Simulation summary

Compound & Symmetry & Theory & Formation energy [eV/atom] \\
\hline
Te$_{4}$Sb$_{3}$AsI$_{4}$ & Cm, No. 8 & SevenNet-l3i5+D3(BJ) (machine-learned potential) & -0.35 \\
TiSiO$_{4}$ & Cmmm, No. 65 & PBEsol & -2.92 \\